Calculated properties

According to r2SCAN+U, PuBiY₂O₈ (Cmmm) has an average partial charge on yttrium by Bader partitioning of 2.28 e, an average partial charge on bismuth by Bader partitioning of 2.63 e, an average partial charge on plutonium by Bader partitioning of 2.64 e and an average partial charge on oxygen by Bader partitioning of -1.23 e.